DFT results

SrLa₂Au₆ (P6/mmm) by r2SCAN -> DOS at the Fermi level (SOC included) 0.61 per eV per atom